Computed values

Compound	Space group	Case	Functional	Remark	Result
amorphous form of InGaZnO4	-	Ga atom (bonded to 4 O; 3.54 Å from the defect) at an O vacancy (charge +2; the missing O was bonded to 1 In, 1 Ga and 2 Zn; nearest metals Zn at 2.2 Å, Zn at 2.4 Å, Ga at 2.5 Å, In at 2.6 Å and Ga at 3.5 Å)	LAK on r²SCAN geometries	such values missed their lab check; a learned potential made the glass	⁷¹Ga quadrupole coupling C_Q (eQV_zz/h) -6.2 MHz
amorphous Ga-Zn-O with Ga:Zn = 1:5	-	O vacancy holding one H (charge 0; as H on metal; the missing O was bonded to 5 Zn; nearest metals Zn at 2.0 Å, Zn at 2.2 Å, Zn at 2.2 Å, Zn at 2.4 Å and Zn at 2.5 Å)	HSE06 on r²SCAN geometries	not checked against measurements; a learned potential made the glass; it may ionize in a larger cell; this form is never the stable one in HSE06	square root of the second central moment of the full EPR spectrum due to In, Ga and H hyperfine interactions 2.1 mT; residual In, Ga and H hyperfine-induced ESR width without the dominant nucleus (SD of the full spectrum about its centre) 1.6 mT; normalized participation ratio of the spin density (~150-atom cell) 0.054
tantalum mononitride (TaN)	No. 189	interstitial Fe (Fe_{i}) diffusion	RPBE on r²SCAN geometries	not checked against measurements; may not be converged with the cell's size; a lower path may be missing	formation energy of the highest transition state for Fe migration, referenced to bulk Fe 7.44 eV
initially clean W(110) with 10.6 Cl atoms added per nm²	-	recoil ejection of WCl from the surface, T = 0 K, supercell area 0.85 nm², one trajectory following a 10.86 eV outward normal recoil of the whole WCl species, with its W atom 2.38 Å deeper than the topmost atom and 10 W–W bonds to the surface	r²SCAN molecular dynamics	-	spin magnetic moment within the atom-centered spheres of the WCl at 16.95 fs into the trajectory 0.00 Bohr magnetons; spin magnetic moment within the atom-centered spheres of the WCl at 35.48 fs into the trajectory 0.00 Bohr magnetons; spin magnetic moment within the atom-centered spheres of the WCl at 55.93 fs into the trajectory 1.18 Bohr magnetons; spin magnetic moment within the atom-centered spheres of the WCl at 77.99 fs into the trajectory 2.45 Bohr magnetons; spin magnetic moment within the atom-centered spheres of the WCl at 106 fs into the trajectory 3.21 Bohr magnetons; spin magnetic moment within the atom-centered spheres of the WCl at 141.72 fs into the trajectory 3.11 Bohr magnetons
ordered Hf0.5Zr0.5O2	No. 7	substitutional Y impurity at the Hf site (Y_{Hf}), polar orthorhombic phase, Hf and Zr in alternate (001) planes, charge 0, spin 1/2, about C1 symmetry, nucleus: O with 1 Hf at 2.02 Å, 1 Zr at 2.14 Å and 1 Y at 2.43 Å, 2.36 Å from the atom with the most spin	r²SCAN on HSE06 geometries	a lower, rearranged state exists; the defect's images may have set the spin's place; in a test radical the isotropic part was over 25% off the all-electron value	¹⁷O Fermi contact term -51.7 MHz; ¹⁷O dipolar hyperfine coupling T (A∥ = a_iso + 2T) -52.1 MHz
second intermediate in the aqueous cleavage of the Ti-O bond of TiF3-OSi(OH)3 (a cluster model of a silicate of Ti) by H2O2 (keeping its O-O bond)	-	3 further explicit waters, etchant at 1 mol/L, a path on which the metal first binds the new group; at this point: with the bond whole and a new group other than water on the metal	B3LYP-D4/C-PCM	-	titanium–oxygen separation along the bond to the leaving group 1.809 angstrom
gaseous GeMeI	-	name: iodo(methyl)germanium	binary-encounter-Bethe (BEB) theory on G0W0 levels//ωB97X-D3(BJ)	this method missed its lab check	maximum total electron-impact ionization cross section 13.1 Å²
clean wurtzite ZnO(10-10)	-	ordered monolayer of the amine C4H11N (R-NH2 → RNH2*, R = butyl), 1-molecule cell, 2.98 molecules/nm²	BEEF-vdW on rev-vdW-DF2 geometries	not checked against measurements	ΔE_rxn per molecule (vs uncoated surface + gas, negative if favourable) -1.38 eV
the reaction Hf(MeCp)2(CH3)* → Hf(MeCp)(CH3)* + (MeCp)* on Hf/N-terminated HfN(100)	-	-	rev-vdW-DF2	this method missed its lab check; DFT didn't follow the whole path	activation barrier relative to the adsorbed reactant 0.92 eV
O vacancy with added F near the amorphous Al2O3/amorphous SiO2 interface	-	in the amorphous SiO2, 1.7 Å away from interface 1	r²SCAN	one site in one model; not checked against measurements	ΔE_pass relative to F2 molecules, E_F at mid-gap of a-Al2O3 (negative = exothermic) -5.38 eV; reaction energy of passivation by HF with release of 1/2 H2, Fermi level at midgap of amorphous Al2O3 (negative = exothermic) -2.57 eV
a single Ni adatom on Rh(111)	-	-	transition-state theory on RPBE with PBEsol's prefactor	the same calculation in r2SCAN+rVV10 missed its lab check on barriers	adatom hop rate per path along the easy diffusion direction at 25 °C 1.1e+10 s⁻¹; adatom hop rate per path along the easy diffusion direction at 100 °C 3.1e+10 s⁻¹; adatom hop rate per path along the easy diffusion direction at 250 °C 1.1e+11 s⁻¹
reaction RuCp2* → Ru(Cp)* + (Cp)* on Al-terminated RuAl(100) precovered with 16.1 H per nm²	-	1.61 nm² surface supercell	harmonic transition-state theory on optB88-vdW//rev-vdW-DF2	the same calculation in rev-vdW-DF2 missed its lab check on clean surfaces' barriers; the saddle is mainly another motion than the bond's breaking; may be too fast, as any rise to the separated fragments isn't counted	log10 of the forward rate coefficient in s⁻¹ at 200 °C -0.6; log10 of the forward rate coefficient in s⁻¹ at 300 °C 1.6; log10 of the forward rate coefficient in s⁻¹ at 400 °C 3.2
fourth intermediate in the aqueous cleavage of the Si-N bond of SiF3-N(CH3)SiH3 (a cluster model of SiCN) by water (helped by H3PO4)	-	3 further explicit waters, etchant at 1 mol/L, associative path; at this point: adduct	B3LYP-D4/C-PCM	-	silicon–nitrogen separation along the bond to the leaving group 1.971 angstrom; new Si–O bond length 1.650 angstrom; angle between the newly bound group and the leaving group at the reaction center 87 degrees
amorphous multicomponent oxide with In, Ga and Zn cations in a mole ratio of 1:3:2	-	Zn atom (bonded to 4 O; 3.92 Å from the defect) at interstitial H (charge -1; as H on metal; nearest metals In at 1.9 Å, Ga at 1.9 Å, Zn at 2.0 Å, Ga at 3.1 Å and Ga at 3.3 Å)	r²SCAN	not checked against measurements; a learned potential made the glass; usually not the lowest form at this charge; without the cell's charged background, about 0.2 eV higher per unit of positive charge; with the core hole its sign may differ	Zn 1s XPS binding energy shift (initial-state approximation) referenced to the mean of all Zn sites in the defect-free film -0.14 eV; Zn 1s BE shift (initial state only, same atom, defective minus pristine) 0.09 eV
adsorbate-free Co(0001)	-	etch step SF6(g) → F (on 3 Co) + SF5 (on 2 Co), where the SF5 is held only through its F, with no bond from its S to the surface (SF6 breaking its S-F bond), surface unit cell of 0.84 nm²	r²SCAN+rVV10	-	zero-point vibrational energy correction to the barrier from the adsorbed state -0.13 eV; zero-point energy correction to the transition-state energy, relative to the separated reactants -0.13 eV; ZPE correction to E_ads before reaction 0 eV; change in zero-point energy from the separated reactants to the product -0.16 eV
gaseous GeHEt	-	name: ethylhydridogermanium	binary-encounter-Bethe (BEB) theory on G0W0 levels//ωB97X-D3(BJ)	not checked against measurements	electron impact energy at maximum σ_ion 62 eV
O vacancy near the interface of HfO2 on SiO2 on Si(110)	-	0.3 Å into the amorphous SiO2 from interface 2, the first interface of SiO2 with HfO2, at a site bonded to 1 Hf + 1 Si, Fermi level at the VBM of Si, against O2 molecules	HISS	one site in one model; not checked against measurements	formation energy (q = 0) 5.79 eV
amorphous In-Ga oxide (In:Ga = 2:1)	-	O atom (bonded to 3 Ga at 1.79 to 1.94 Å), defect-free, quenched sample 7	LAK on r²SCAN geometries	such values missed their lab check; a learned potential made the glass	electric quadrupole coupling constant C_Q of the O-17 nucleus 5.08 MHz
Zn-doped rock-salt MgO (4 Zn replacing Mg in 16 formula units)	-	one quasi-random cell, stress-free, space group Fmm2, pseudocubic axes a ≤ b ≤ c, single domain at 0 K and fixed strain	LDA	the same calculation in r2SCAN+rVV10 missed its lab check; r2SCAN+rVV10 misses the rise in permittivity seen in real (Be,Mg)O films	mean static relative permittivity 11.9; ε_s along a 11.8; zero-frequency dielectric constant for E ∥ b 11.8; total (ionic + electronic) dielectric constant in the c direction 11.9
amorphous In-Ga-O with In:Ga = 1:2	-	O atom (bonded to 2 In and 1 Ga; to 1 In and 2 Ga without the defect; 2.71 Å from the defect) at interstitial H (charge -1; as a hydroxyl; nearest metals Ga at 2.3 Å, Ga at 2.5 Å, Ga at 2.5 Å, Ga at 2.6 Å and In at 3.0 Å)	LAK on r²SCAN geometries	such values missed their lab check; a learned potential made the glass; metals trap two of the electrons, and in HSE06 such forms are almost never as stable as charge +1; includes a lasting rearrangement of the glass	electric quadrupole coupling constant C_Q of the O-17 nucleus 4.73 MHz
dissociation of adsorbed MoCl4 into adsorbed MoCl3 and Cl on Al-precovered Mo(110) (14.3 Al atoms per nm²)	-	1.12 nm² surface supercell	harmonic transition-state theory on rev-vdW-DF2	this method missed its lab check on clean surfaces' barriers; it may split as it lands; may be too fast, as any rise to the separated fragments isn't counted; further bonds break past the saddle	log10 of the forward rate coefficient in s⁻¹ at 200 °C 8.5; log10 of the forward rate coefficient in s⁻¹ at 300 °C 9.3; log10 of the forward rate coefficient in s⁻¹ at 400 °C 9.8
ordered In0.5Al0.5P	No. 115	substitutional Li impurity at the Al site (Li_{Al})	DD-RSH-CAM	-	zero-phonon energy for electron capture at a centre of charge -1 1.79 eV; Franck–Condon relaxation energy on electron trapping by the -1 charge state 0.30 eV; average vibrational quantum for electron capture by a centre of charge -1 34 meV; lower bound to the Huang-Rhys S factor for electron capture at a centre in charge state -1 8.6; classical ΔE_b for nonradiative electron capture at charge -1 1.89 eV; vertical emission energy for radiative electron capture by the -1 state 1.50 eV
BAs (F-43m) with Ge on 6.25% of the B sites (2.3×10²¹ cm⁻³)	-	periodic array of neutral dopants, at the undoped r2SCAN lattice, no spin-orbit coupling	TASK on r²SCAN geometries	the same calculation in HSE06 missed its lab check	rigid-band electron optical effective mass of the undoped host at equal carrier density 0.388 m_0; rigid-band unscreened plasma energy of the pristine host at equal electron density 2.85 eV
rhombohedral BTO	No. 160	Pt in an interstitial position (Pt_{i}), using elemental reference phases for the atomic chemical potentials	rev-vdW-DF2 with HSE06 band edges	a lower state may be missing; not checked against measurements	formation energy with the Fermi level at midgap 4.26 eV; equilibrium charge state for a mid-gap Fermi level 2 e
aminated monoclinic HfO2(001) with 3.8 bridging NH2 and 3.8 bridging OH per square nanometre	-	band of the Hf-O stretch of O bonded to Hf and Mo (mixed with the skeletal bend at Mo bonded to Cl, N and four O; the lower in wavenumber of 2 such; one mode per cell) at the reacting site after the step N-H* + MoO2Cl2 → N-MoO2Cl* + HCl, 1.1 nm² supercell	r²SCAN+rVV10	not checked against measurements; the product may have lower forms; less sure, as it couples to atoms that were held	infrared band strength per cell for out-of-plane polarisation 2.0 km/mol
beta-silicon nitride	No. 176	C–vacancy defect pair (C_{N}–V_{N}), on N bonded to 3 Si at 1.74 Å on average and N bonded to 3 Si at 1.74 Å on average, magnetization 0 μB per cell at charge -2 and 1 μB per cell at charge -3	HSE	the pair isn't bound at some charges; such barriers missed their lab check, and real ones can be far lower	classical electron capture barrier at charge -2 from the configuration coordinate diagram 0.14 eV; Marcus barrier for electron capture in charge state -2 0.13 eV
H-saturated diamond(111) surface with each top C bearing one H	-	etch step (*C)3CH + I(g) → (*C)3C• + HI(g) (I• taking H), surface unit cell of 0.88 nm²	r²SCAN+rVV10	not checked against measurements; the gas has taken charge in one state, which semilocal DFT tends to put too low; without the halogen atom's spin-orbit coupling	adsorption energy before reaction (negative if bound) -0.78 eV
bare AlN(10-10) surface	-	surface Al atom (bonded to H and 3 N; level with the adsorbate-free surface's top heavy atom) beside intact adsorbed SiHCl3, adsorbate coverage of 1.08 per nm²	r²SCAN ΔSCF on r²SCAN+rVV10 geometries	its lab check passed, but had no case like this; partly dissociated, with a bond stretched by over 18%; at best metastable, as a reacted form is lower	Al 2p3/2 chemical shift referenced to the substrate's own Al 2p3/2 line 1.19 eV; ΔBE_initial(Al 2p3/2) vs. substrate peak 1.13 eV; final-state term of ΔE_B(Al 2p3/2) relative to the substrate peak 0.06 eV
diamond-cubic germanium	No. 227	H in an interstitial position (H_{i}), at the measured lattice, charge 0, spin 1/2, about D3d symmetry, nucleus: Ge with 4 Ge at 2.43 to 2.45 Å, 3.71 Å from the atom with the most spin, mean of 6 alike	HSE	this charge is never the stable one; probably depends on the cell's size	N↑ − N↓ in the atom's Voronoi cell 0.013 electrons; atomic s spin population ρ_s (PAW sphere) 0.003 electrons; atomic d spin population ρ_d (PAW sphere) 0.002 electrons
CH3* on Ti-precovered Al-terminated γ-TiAl(110) (19.0 Ti per nm²)	-	1.37 nm² surface supercell	rev-vdW-DF2	the surface itself rearranges; the layer rearranges into a lower form than its reference	minimum bond length from adsorbed-species carbon to surface titanium 2.32 angstrom; max. C-H bond length (adsorbate) 1.12 angstrom
gaseous AlH2(NH3)	-	name: amminedihydridoaluminium	G0W0@ωB97X-D3(BJ)//ωB97X-D3(BJ)	not checked against measurements	binding energy of occupied level 7, counted from the highest, with levels of like energy grouped 18.8 eV; binding energy of occupied level 8, counted from the highest, with levels of like energy grouped 30.0 eV
magnesia (MgO)	No. 225	B–Ga defect pair (B_{Mg}–Ga_{Mg}), charge 0, Cs symmetry, local vibrational mode: the highest of 3, an asymmetric O-B-O stretch	HSE06 at r²SCAN's lattice	its lab check passed, but had no case like this	harm. freq. 1281 cm⁻¹